{"compound": "O2 on Mo(110), with oxygen at 3/8 ML, away from the pair", "method": "r2SCAN (our DFT code)", "O2 dissociation barrier [eV]": 0.00, "dissociative chemisorption energy ΔE_diss of O2 [eV]": -7.53, "work function of the surface without the incoming O2 [eV]": 5.05}
{"compound": "insertion of CHF into the H3Ge–GeH3 bond", "method": "CCSD(T) at the basis limit", "energy of the insertion transition state relative to the free reactants [kJ mol⁻¹]": 17.69, "energy of reaction [kJ mol⁻¹]": -294.62}
{"compound": "a (11-21) grain boundary in Ru with O in hole 2", "method": "r2SCAN (our DFT code, on a learned potential's structure, mesh ang: 32)", "E_seg per defect [eV]": -0.77, "specific grain-boundary energy [J/m2]": 0.45}
{"compound": "oxygen on a monolayer of Rh on Rh on Ru(0001) at +1.4% strain", "method": "r2SCAN (our DFT code, free layers: 2, k points: 12, layers: 4)", "E_ad of O at 1/4 ML coverage [eV]": -2.38, "energy of adsorption of additional oxygen from 1/4 up to 1/2 monolayer coverage [eV]": -1.63}
{"compound": "indium impurity occupying silicon site 1 in plane 3, surrounded by 4 Si, at an amorphous Ti0.33Si0.67 contact on silicon (sample 2)", "method": "r2SCAN (our DFT code, on VASP's structure, k points: 4, spin orbit: False)", "E_seg relative to the bulk [eV]": -0.4, "electron injection barrier shift [eV]": 0.200}
{"compound": "O/Nb(110) after exposure to 1000 L of O2 at 400 K", "method": "kinetic Monte Carlo on PET-MAD (a learned potential)", "O coverage [ML]": 0.96}
{"compound": "second variant of the Σ3 twist (110) copper grain boundary with a tight-site vacancy and an impurity S atom occupying interstice 3", "method": "r2SCAN (VASP, on a learned potential's structure, cutoff ev: 450, mesh ang: 32)", "E_seg per defect [eV]": -0.9}
{"compound": "C_Ge in the film at the a-Ti0.50(Si,Ge)0.50/Si0.5Ge0.5 interface (sample 17, site 1, neighbors: 3 Ge, 1 Si)", "method": "r2SCAN (VASP, relaxed)", "E_seg relative to the bulk [eV]": 0.44, "electron injection barrier shift [eV]": -0.100, "extra volume due to the impurity atom [Å³]": -19.8}
{"compound": "a Σ9(221) grain boundary in Ir with its roomy atom taken out", "method": "r2SCAN (our DFT code, on a learned potential's structure, coarse mesh)", "E_seg per defect [eV]": -1.38, "specific grain-boundary energy [J/m2]": 1.50}
{"compound": "Ga-doped a-Ti0.50(Si,Ge)0.50 contact on Si0.5Ge0.5 (sample 11, dopant on Si site 1 in the film, next to 2 Ge + 2 Si)", "method": "r2SCAN (our DFT code, on VASP's structure)", "E_seg relative to the bulk [eV]": -0.58, "electron injection barrier shift [eV]": 0.138}
{"compound": "phosphorus impurity occupying silicon site 4 in plane 3, surrounded by 4 Si, at an amorphous Ti0.50Si0.50 contact on silicon (sample 14)", "method": "r2SCAN (VASP, unrelaxed, k points: 4)", "E_seg relative to the bulk [eV]": -0.61, "electron injection barrier shift [eV]": -0.252}
{"compound": "surface oxygen on a monolayer Mo film on W(110) after 13.6 × 10⁻⁶ Torr·s of O2 at 350 K", "method": "r2SCAN (VASP)", "differential O adsorption energy at the final coverage [eV]": -4.20, "mean E_ad of atomic oxygen [eV]": -4.40}
{"compound": "As migration along the Si⁰–Si²⁺–O path at the Si(001)/SiO2 interface under -1.2% strain (model A, entry 32, Si–Si distance 2.36 Å, Si–O–Si angle 142°)", "method": "HSE06 (VASP, on relaxed structures, arrangements: 3)", "net energy change on hopping [eV]": 0.280}
{"compound": "O adlayer on a monolayer Al film atop Ru on the Pd(111) substrate", "method": "the mean of r2SCAN and BEEF-vdW", "E_ad of O at 1/4 ML coverage [eV]": -4.65, "energy of adsorption of additional oxygen from 1/4 up to 1/2 monolayer coverage [eV]": -4.57, "E_ads(O) from 1/2 to 1 ML [eV]": -5.07, "surface–subsurface layer swap energy with adsorbed O [eV atom⁻¹]": 0.27}
{"compound": "O/Ag(111) (ε = +5%)", "method": "HSE06 (VASP)", "E_ad of O at 1/4 ML coverage [eV]": 0.11, "energy of adsorption of additional oxygen from 1/4 up to 1/2 monolayer coverage [eV]": 0.94, "work function shift at 1/4 ML coverage [eV]": 0.98}
{"compound": "O2 on strained Pt(111) (ε = +4%) with 3/4 ML O*", "method": "r2SCAN (VASP, free layers: 2, k points: 12, layers: 4)", "O2 dissociation barrier [eV]": 1.5, "dissociative chemisorption energy ΔE_diss of O2 [eV]": 0.28, "work function of the surface without the incoming O2 [eV]": 6.41}